rhombohedral lanthanum aluminate (#167), Mg_{Al}–F_{O} center, in its lowest form at each charge by hybrid DFT (HSE06) (remark: rough, as the host's stress is far from linear; the supercell may bias an open shell's anisotropy; not checked against measurements) => lowest principal value of the elastic dipole (positive if it expands the crystal) (charge +2, Fermi level at the valence band top) 5.3 eV, middle principal value of the elastic dipole (positive if it expands the crystal) (charge +2, Fermi level at the valence band top) 11.3 eV, highest principal value of the elastic dipole (positive if it expands the crystal) (charge +2, Fermi level at the valence band top) 17.9 eV
buckled-dimer Si0.5Ge0.5(100)p(2×2) surface without adsorbates, Hf atom (bonded to 4 N, and to 2 Ge of the surface) of intact adsorbed Hf(NMe2)4, coverage 0.82 per nm² by PBEsol ΔSCF on r2SCAN+rVV10 geometries (remark: its lab check passed, but had no case like this; one random arrangement of the alloy; its calibration, in a metal, may not carry over; a bond of the surface opens; less sure, as electrons probably drifted into a level that the hole pulls down; less sure for a transition metal in a compound) => core-level Hf 4f7/2 binding energy (from the vacuum level of the adsorbate-free surface, calibrated to one measured line) 20.43 eV
GaN(10-10), clean except for one Si in the nearest like top site not bonded to the site, reaction CH3* + H* → CH4(g) (recombinative desorption) at two bonded surface atoms (Ga-CH3 and N-H), 1.32 nm² cell by HSE06-D3(BJ)//r2SCAN+rVV10 (remark: r2SCAN+rVV10 missed its lab check on barriers) => activation barrier 2.44 eV, reverse barrier (from the adsorbed products) 1.00 eV
BAs (space group F-43m) doped with C to 2.3×10²¹ cm⁻³ (6.25% substitution of As), periodic array of neutral dopants, at the undoped r2SCAN lattice, no spin-orbit coupling by TASK on r2SCAN geometries (remark: not checked against measurements) => shift of the valence band edge on doping (aligned at the host's cores) 0.104 eV, spectral weight kept by the valence band edge 95 %, share of the valence band edge on C 3.7 %, shift of the conduction band edge on doping (aligned at the host's cores) 0.116 eV, spectral weight kept by the conduction band edge 98 %, share of the conduction band edge on C 0.6 %
monoclinic gallium oxide, Li_{Ga}–Be_{Ga} center, in its lowest form at each charge by hybrid DFT (HSE06) (remark: not checked against measurements) => transition level above valence band (-1/-2) 1.88 eV, pressure coefficient of the transition level's height above the valence band (-1/-2) -19 meV/GPa, pressure coefficient of the transition level's depth below the conduction band (-1/-2) 65 meV/GPa
amorphous ternary oxide containing indium and zinc in a mole ratio of 1 to 3, O atom (bonded to 1 In and 3 Zn; 3.08 Å from the defect) at an O vacancy (charge +2; the missing O was bonded to 1 In and 3 Zn; nearest metals Zn at 2.4 Å, In at 2.4 Å, Zn at 2.5 Å, Zn at 2.7 Å and Zn at 2.9 Å) by DFT (r2SCAN) (remark: not checked against measurements; a learned potential made the glass; without the cell's charged background, about 0.2 eV higher per unit of positive charge; with the core hole its sign may differ) => initial-state O 1s binding-energy shift (relative to its element's mean in the defect-free film) 0.76 eV, initial-state O 1s binding-energy shift (relative to the same atom without the defect) 0.31 eV
an O vacancy with added N near the interface of amorphous Al2O3 on β-Ga2O3(-201), 1.1 Å into the β-Ga2O3 from interface 1 by TASK (remark: one site in one model; shallow levels aren't counted) => stable charge with the Fermi level at the VBM of β-Ga2O3 1 e, stable charge with the Fermi level at the CBM of β-Ga2O3 -1 e
zinc-blende ZnS (F-43m), Cl on S's site next to a vacancy of S, in its lowest form at each charge by hybrid DFT (HSE06) (remark: the pair may not be bound; not checked against measurements) => transition level above valence band (+3/+1) 1.28 eV
alpha-alumina (#167), Ag_{Al}, net spin 1 μB at charge -1 and 0 μB at charge -2 by HISS (remark: from an extrapolated curve; such barriers missed their lab check, and real ones can be far lower) => classical capture barrier from the configuration-coordinate curves (hole capture at charge -2) 1.40 eV
clean (001) face of HfO2 in the monoclinic phase, C atom (bonded to H, 2 C and Co; one of 5 alike) of intact adsorbed CoCp(CO)2, coverage 0.95 per nm² by r2SCAN ΔSCF on r2SCAN+rVV10 geometries (remark: its lab check passed, but had no case like this; the surface is metastable, as it has a lower form; a bond of the surface opens; less sure, as electrons probably drifted into a level that the hole pulls down) => core-level C 1s binding energy (from the vacuum level of the adsorbate-free surface, calibrated to one measured line) 289.98 eV
aqueous equilibrium [TeO2(OH)(H2O)]⁻ ⇌ [TeO3]²⁻ + H2O + H⁺ by PBE0-D3(BJ)/SMD//B3LYP-D4 with 12 explicit outer waters (remark: the same calculation in ωB97M-V/SMD missed its lab check; the method's mean absolute error on like measurements is 2.2 log units) => pKa at 25 °C 8.7
monoclinic zirconia, Si_{Zr}–C_{O} center, charge -1, spin 1/2, on the O site with 4 Zr at a mean 2.21 Å, about C1 symmetry, nucleus: O with 3 Zr at 2.04 to 2.17 Å, 3.12 Å from the atom with the most spin by DD-PBE0 on HSE06 geometries (remark: this charge is never the stable one) => isotropic ¹⁷O hyperfine coupling a -6.45 MHz, axial ¹⁷O hyperfine coupling b (A∥ = a + 2b) -3.10 MHz, quadrupole coupling eQVzz/h of ¹⁷O -0.78 MHz, net spin on the atom (in its Voronoi cell) 0.024 electrons
4H-SiC (P63mc), Ir on Si's site, 4H polytype, charge -2, spin 3/2, on the hexagonal site of Si, about C3v symmetry, nucleus: Si with 4 C at 1.83 to 1.90 Å, 3.07 Å from the atom with the most spin, mean of 6 alike by hybrid DFT (HSE06) => net spin on the atom (in its Voronoi cell) 0.047 electrons, net s spin on the atom (in its PAW sphere) 0.002 electrons, net p spin on the atom (in its PAW sphere) 0.002 electrons, net d spin on the atom (in its PAW sphere) 0.013 electrons
Al(hfac) adsorbed on Al/Cu-terminated η2-CuAl(001) (axes b < c < a), hfac: hexafluoroacetylacetonate by r2SCAN+rVV10//rev-vdW-DF2 (remark: the same calculation in rev-vdW-DF2 missed its lab check) => formation energy (against Al(s), H2O(g), CH4(g), HF(g) and H2(g)) 7.16 eV
MoF5 adsorbed on Si-terminated Mo3Si(110) precovered with 5.9 CH3 per nm², 1.35 nm² cell by r2SCAN+rVV10//rev-vdW-DF2 (remark: the same calculation in rev-vdW-DF2 missed its lab check on clean surfaces; the layer rearranges into a higher form than its reference, and a lower one may exist) => adsorption energy (negative if bound) -2.52 eV
substitutional P on the Ru site in amorphous Ru50Ti50, mean over sites by PBEsol on r2SCAN geometries (remark: not checked against measurements; a learned potential made the glass) => substitution energy (against bulk P and bulk Ru) -1.57 eV
germanium-silicon bond oxidation by an aqueous etchant of H2O2 plus NH3 in the GeH3-SiH3 cluster used to model SiGe, 3 further explicit waters, etchant at 1 mol/L, its parts already together, multistep oxidation by r2SCAN-D4/SMD//B3LYP-D4 (remark: this method missed its lab check; ωB97M-V's barriers for Ge and SiGe are far above those from measured etch rates) => Gibbs energy barrier at 25 °C (largest rise from the reactants or any minimum reached first) 54.0 kJ/mol, log10 of the Eyring rate per bond in s⁻¹ (25 °C, 1 mol/L of preassociated etchant) 3.3
the reaction I2* → 2 I* on Al/Rh-terminated RhAl(110) by rev-vdW-DF2 (remark: this method missed its lab check; no saddle, as the path falls straight to the products; a reactant or product has no intact minimum) => energy of the proposed path's top relative to the gas-phase reactant -1.55 eV
nitrogen atom adsorbed on the clean (110) facet of IrO2, coverage 0.83 per nm² by vdW-DF2 (remark: the same calculation in r2SCAN+rVV10 missed its lab check; the thin slab distorts; at best metastable, as a reacted form is lower in r2SCAN+rVV10; a bond of the surface opens) => adsorption energy (negative if bound) -3.77 eV, adsorption energy (against half a free N2 molecule) 1.34 eV
interstitially incorporated Bi in amorphous Pd80Si20, relaxed from the largest voids, mean over sites by DFT (r2SCAN) (remark: a learned potential made the glass) => Bader charge of Bi (at the easiest hop's saddle) 0.63 e, Bader volume of Bi (at the easiest hop's saddle) 19.8 Å³, magnetic moment of Bi (at the easiest hop's saddle) 0 μB, distance from Bi to its nearest atom (at the easiest hop's saddle) 2.65 Å
amorphous ternary oxide containing gallium and zinc in a mole ratio of 1 to 5, O atom (neighbours Zn at 1.83 Å (which has 3 O), Zn at 1.89 Å (5 O), Zn at 1.94 Å (4 O); 3.22 Å from the defect) at an O vacancy (charge +2; the missing O was bonded to 4 Zn; nearest metals Zn at 2.3 Å, Zn at 2.7 Å, Zn at 2.8 Å, Zn at 3.4 Å and Zn at 3.7 Å), 1 eV broadening, energy scale calibrated to ZnO's measured peak by r2SCAN with a full core hole (remark: such values missed their lab check; a learned potential made the glass) => onset of the O K-edge absorption (where the cross-section reaches 0.25 Mb) 531.14 eV, centroid of the O K-edge absorption (over 528 to 548 eV) 538.56 eV, peak energy of the O K-edge absorption (1st of 3 peaks) 535.0 eV, peak energy of the O K-edge absorption (2nd of 3 peaks) 539.8 eV, peak energy of the O K-edge absorption (3rd of 3 peaks) 544.9 eV
Ta2C (P-3m1), Rh on C's site, rich limits set by the pure elements or spontaneous vacancies, ignoring other compounds by PBEsol on r2SCAN geometries (remark: not checked against measurements) => solution energy (Ta-rich, Rh from bulk Rh) 4.32 eV, solution energy (C-rich, Rh from bulk Rh) 6.32 eV
near-interface V_O in a HfO2/SiO2/Si(110) heterostructure, 1.9 Å into the amorphous SiO2 from interface 1, the upper (110) face of Si against SiO2, at a site bonded to 2 Si by DFT (r2SCAN) (remark: one site in one model; one charge is only metastable; the defect moves or rebonds away from this site; not converged with the cell's size; the same calculation in HSE06 missed its lab check) => transition level above valence band of Si (+2/0) -0.39 eV
TaBr3I2 + HI → TaBr2I3 + HBr (gas-phase protonolysis) by ωB97X-D3(BJ) => Ta-I distance (new bond in the first product) 2.61 Å, Ta-I Mayer bond order (new bond in the first product) 1.26, Hirshfeld charge on the Ta in the first product 0.39 e, H-Br distance (new bond in the second product) 1.42 Å, H-Br Mayer bond order (new bond in the second product) 0.99
reaction Ru(acac)2(CO)2* → Ru(CH3C(O)CC(CH3)O)(acac)(CO)2* + H* on Al-terminated RuAl(100), acac: acetylacetonate by rev-vdW-DF2 (remark: this method puts whole depositions too far uphill; a bond is so stretched that an adsorbate may be little more than its pieces) => reaction energy (each species adsorbed separately) -0.32 eV
near-surface diffusion of N deeper into Si/Ti-terminated TiSi(210), axes b < c < a, the most weakly bound atom of an adsorbed layer of 5.1 N atoms/nm² (5 per cell), with the others left on the surface, from its most stable site on the surface to that up to 2.15 Å deep by r2SCAN+rVV10 on rescaled rev-vdW-DF2 geometries (remark: not checked against measurements) => overall barrier (without zero-point energy) 1.22 eV
α-cristobalite SiO2(101) with 4.9 single silanols per nm², reaction O-Si(SiCl3)Cl2* + H2O → O-SiCl2(OH)* + SiHCl3 (co-reactant's ligand exchange; following O-H* + Si2Cl6 → O-Si(SiCl3)Cl2* + HCl; the grafted Si is bonded to one O of the surface; SiCl3 = trichlorosilyl), 1.63 nm² cell by transition-state theory on HSE06-D3(BJ)//r2SCAN+rVV10 (remark: r2SCAN+rVV10 missed its lab check on barriers; a higher saddle may lie on the way; other bonds change too) => log10 of the rate of crossing the barrier in s⁻¹ (from the gas at 1 Torr, per free site, 100 °C) -13.8, log10 of the rate of crossing the barrier in s⁻¹ (from the gas at 1 Torr, per free site, 200 °C) -10.6, log10 of the rate of crossing the barrier in s⁻¹ (from the gas at 1 Torr, per free site, 300 °C) -8.4, log10 of the rate of crossing the barrier in s⁻¹ (from the gas at 1 Torr, per free site, 400 °C) -6.9, log10 of the rate constant of crossing the barrier in s⁻¹ (from the adsorbed state, 100 °C) -11.5, log10 of the rate constant of crossing the barrier in s⁻¹ (from the adsorbed state, 200 °C) -6.5
CoSi (cobalt monosilicide) (#198), N_{i}, under 1 bar each of NH3 and H2, if no compound forms by PBEsol on rescaled r2SCAN geometries (remark: not checked against measurements) => log10 of the solubility in N atoms per host atom (100 °C) -48.0, log10 of the solubility in N atoms per host atom (400 °C) -26.1, log10 of the solubility in N atoms per host atom (800 °C) -15.7
gaseous LaCl2(NHtBu), name: (tert-butylamido)dichlorolanthanum by ωB97M-V without VV10//ωB97X-D3(BJ) (remark: not checked against measurements) => mean static electronic polarizability 19.8 Å³
amorphous InGaZnO4 quenched at 3 K/ps, O atom (neighbours Ga at 1.84 Å (which has 4 O), Ga at 1.85 Å (4 O), Zn at 2.06 Å (5 O); H at 2.27 Å; 2.27 Å from the defect) at an O vacancy with one H 2.9 Å away (charge -1; as H on metal; the missing O was bonded to 3 In; the metals nearest to the vacant site are In at 1.9 Å, In at 1.9 Å, In at 2.0 Å, Zn at 2.9 Å and Ga at 3.5 Å) by DFT (r2SCAN) (remark: such values missed their lab check; a learned potential made the glass; metals trap two of the electrons, and in HSE06 such forms are almost never as stable as charge +1; includes a lasting rearrangement of the glass) => quadrupole coupling C_Q of ¹⁷O -3.64 MHz, field-gradient asymmetry η 0.75
cleavage of the Si–N bond in the silicon nitride model cluster Si(NHSiH3)(NH2)2-NHSiH3 by aqueous HF2⁻ in the presence of NH4⁺, 3 further explicit waters, etchant at 1 mol/L, its parts already together, associative path by LC-ωPBE-D3(BJ)/SMD//B3LYP-D4 (remark: this method missed its lab check; the change with temperature is unreliable; probably overstates the barrier, as another protonated group would leave first; ωB97M-V's Si-N barriers are far below those from measured etch rates) => log10 of the Eyring rate per bond in s⁻¹ (80 °C, 1 mol/L of preassociated etchant) 5.4
SrF2(111), reaction Sr(CH3COO)* + F* → Sr vacancy + SrF(CH3COO)(g) at a top Sr atom (originally bonded to 7 F), 1.29 nm² cell by HSE06-D3(BJ)//r2SCAN+rVV10 (remark: not checked against measurements) => desorption energy of the etch product 6.16 eV